First-principles data

Q: What does r2SCAN+rVV10 give for SrCaRhSi [R3m]?
A: The ε″ (interband, 3 eV) is 4.6 and the ε″ (interband, 5 eV) is 3.0.

Task: estimate the DFT (r2SCAN) result for Zr2MoAg [P4/mmm].
Answer: stiffness matrix element C11 210 GPa, stiffness matrix element C12 103 GPa, stiffness matrix element C13 97.0 GPa, stiffness matrix element C33 140 GPa, stiffness matrix element C44 30.3 GPa and stiffness matrix element C66 25.4 GPa

Q: What does DFT (r2SCAN) give for Cu9S8 [Fm-3m]?
A: The atomic volume is 16.5 Å³ per atom.

Task: estimate the DFT (r2SCAN) result for La3NiPt2Zn3 [P-62m].
Answer: D(EF) 0.71 per eV per atom